{"formula": "amorphous Al2O3 with 7.2 OH per 100 Å² of surface", "case": "reaction MoCl5 → MoCl4* + Cl* at a full inhibitor layer of methanesulfonic acid (bound by MeSO3H + OH* → CH3SO3* + H2O; 3.6 per nm²), surface cell area 1.11 nm², p = 10 Pa", "xc": "transition-state theory on HSE06-D3(BJ)//r2SCAN+rVV10", "remark": "not checked against measurements; one patch of a glass that a learned potential made; the slab has a lower form; with estimated vibrations", "lg(k/s⁻¹) for the reaction starting from the adsorbed state, 400 °C": -8.2}
{"formula": "amorphous Si3N4 surface with 4.3 NH2 nm⁻² and 4.3 NH nm⁻²", "case": "reaction N-H* + HfCpCl3 → N-Hf(C5H5)Cl2* + HCl (HfCpCl3 = trichloro(cyclopentadienyl)hafnium) at a full inhibitor layer of acetylacetone (enol) (bound by Hacac + NH2* → C5H7O2* + NH3; 3.4 per nm²), surface cell area 1.16 nm², p = 10 Pa", "xc": "transition-state theory on HSE06-D3(BJ)//r2SCAN+rVV10", "remark": "not checked against measurements; from a constrained structure, not a true saddle; its edge-sharing tetrahedra may be unusually reactive; one patch of a glass that a learned potential made; the slab has a lower form; with estimated vibrations", "lg(k/s⁻¹) for the reaction starting from the adsorbed state, 250 °C": -46.9}
{"formula": "methylated amorphous SiO2 (a model of SiOCH), with 2.8 Si-CH3 and 1.4 OH per nm²", "case": "reaction [C4H12NSi]* + Ru(cymene)(chd) → [C4H12NSi]Ru(cymene)* + chd (Ru(cymene)(chd) = (1,3-cyclohexadiene)(p-cymene)ruthenium) at a full inhibitor layer of bis(dimethylamino)dimethylsilane (bound by SiMe2(NMe2)2 + H* → SiC4H12N* + C2H7N; 0.7 per nm²), 1.45 nm² cell, gas at 10 Pa", "xc": "transition-state theory on HSE06-D3(BJ)//r2SCAN+rVV10", "remark": "not checked against measurements; from a constrained structure, not a true saddle; one patch of a glass that a learned potential made; the products lie above the transition state; the slab may have a lower form; the top may be a constrained point on the way into the layer; with estimated vibrations", "lg(k/s⁻¹) for the reaction starting from the adsorbed state, 250 °C": -12.6}
{"formula": "amorphous Ta2O5 with 4.7 OH per 100 Å² of surface", "case": "reaction O-H* + Ru(EtCp)2 → O-Ru(EtCp)* + EtCpH (Ru(EtCp)2 = bis(ethylcyclopentadienyl)ruthenium) at a full inhibitor layer of butylphosphonic acid (bound by BuPO3H2 + OH* → PC4H10O3* + H2O; 4.7 per nm²), less one molecule per cell,, surface cell area 1.27 nm², p = 10 Pa", "xc": "transition-state theory on ωB97M-V//r2SCAN+rVV10", "remark": "not checked against measurements; from a constrained structure, not a true saddle; one patch of a glass that a learned potential made; the reference layer relaxed to a lower form; the slab has a lower form; with estimated vibrations", "lg(k/s⁻¹) for the reaction starting from the adsorbed state, 250 °C": -16.3}
{"formula": "amorphous HfO2 with 6.7 OH per 100 Å² of surface", "case": "reaction O-H* + Hf(MeCp)2Me2 → O-Hf(MeCp)Me2* + MeCpH (Hf(MeCp)2Me2 = dimethylbis(methylcyclopentadienyl)hafnium) at a full inhibitor layer of bis(dimethylamino)dimethylsilane (bound by SiMe2(NMe2)2 + H* → SiC4H12N* + C2H7N; 1.7 per nm²), surface cell area 1.19 nm², p = 10 Pa", "xc": "transition-state theory on ωB97M-V//r2SCAN+rVV10", "remark": "not checked against measurements; a higher saddle may lie on the way; a surface atom is drawn up, over an unknown barrier; an unconfirmed saddle; crowded by its periodic images; one patch of a glass that a learned potential made; with estimated vibrations", "lg(k/s⁻¹) for the reaction starting from the adsorbed state, 250 °C": -20.1}
{"formula": "Cu native-oxide surrogate, Cu2O(100) with 5.6 bridging OH per square nanometer", "case": "reaction Hacac → acac* + H* (by O-H scission; Hacac = acetylacetone (enol)), surface cell area 1.43 nm², p = 10 Pa", "xc": "transition-state theory on HSE06-D3(BJ)//r2SCAN+rVV10", "remark": "r2SCAN+rVV10 missed its lab check on sticking probabilities; with estimated vibrations", "lg(k/s⁻¹) for the reaction starting from the adsorbed state, 250 °C": 3.1}
{"formula": "amorphous TiO2 with 4.1 OH per nm²", "case": "reaction HfI4 → HfI3* + I*, 1.46 nm² cell, gas at 10 Pa", "xc": "transition-state theory on ωB97M-V//r2SCAN+rVV10", "remark": "r2SCAN+rVV10 missed its lab check on sticking probabilities; one patch of a glass that a learned potential made; with estimated vibrations", "lg(k/s⁻¹) for the reaction starting from the adsorbed state, 250 °C": 3.5}
{"formula": "bare TiN(100)", "case": "reaction [C5HF6O2]* + Ru(tmm)(CO)3 → [C5HF6O2]Ru(tmm)(CO)2* + CO (Ru(tmm)(CO)3 = tricarbonyl(trimethylenemethane)ruthenium) at a full inhibitor layer of hexafluoroacetylacetone (enol) (bound by Hhfac → C5HO2F6* + ½ H2; 2.8 per nm²), 1.78 nm² cell, gas at 10 Pa", "xc": "transition-state theory on optB88-vdW//r2SCAN+rVV10", "remark": "not checked against measurements; from a constrained structure, not a true saddle; its electronic state is in doubt; with estimated vibrations", "lg(k/s⁻¹) for the reaction starting from the adsorbed state, 250 °C": -44.5}
{"formula": "clean (0001) surface of ruthenium", "case": "reaction Hf(MeCp)2Me(OMe) → C14H19HfO* + H* (by C-H scission; Hf(MeCp)2Me(OMe) = methoxo(methyl)bis(methylcyclopentadienyl)hafnium) at a full inhibitor layer of butanethiol (bound by BuSH → C4H9S* + ½ H2; 5.7 per nm²), surface cell area 1.57 nm², p = 10 Pa", "xc": "transition-state theory on rev-vdW-DF2//r2SCAN+rVV10", "remark": "not checked against measurements; a surface atom is drawn up, over an unknown barrier; from a constrained structure, not a true saddle; the inhibitors move aside, over an unknown barrier; with estimated vibrations", "lg(k/s⁻¹) for the reaction starting from the adsorbed state, 250 °C": -54.0}
{"formula": "clean (110) surface of tungsten", "case": "reaction Mo(NtBu)2(NMe2)2 → Mo(NtBu)(NMe2)2* + NtBu* (Mo(NtBu)2(NMe2)2 = bis(tert-butylimido)bis(dimethylamido)molybdenum) at a full inhibitor layer of butanethiol (bound by BuSH → C4H9* + S* + ½ H2; 2.7 per nm²), surface cell area 1.48 nm², p = 10 Pa", "xc": "transition-state theory on optB88-vdW//r2SCAN+rVV10", "remark": "not checked against measurements; from a constrained structure, not a true saddle; the inhibitors move aside, over an unknown barrier; with estimated vibrations", "lg(k/s⁻¹) for the reaction starting from the adsorbed state, 250 °C": -10.7}
{"formula": "bare Mo(110)", "case": "reaction Mo(PhEt)2 → Mo(PhEt)* + PhEt* (Mo(PhEt)2 = bis(ethylbenzene)molybdenum) at a full inhibitor layer of butanethiol (bound by BuSH → C4H9S* + ½ H2; 5.9 per nm²), less one molecule per cell,, 1.54 nm² cell, gas at 10 Pa", "xc": "transition-state theory on rev-vdW-DF2//r2SCAN+rVV10", "remark": "not checked against measurements; from a constrained structure, not a true saddle; the inhibitors move aside, over an unknown barrier; with estimated vibrations", "lg(k/s⁻¹) for the reaction starting from the adsorbed state, 250 °C": -68.4}